{"compound": "CdGePAs", "space_group": "P1", "method": "PBEsol", "volume per atom [Å^3/atom]": 24}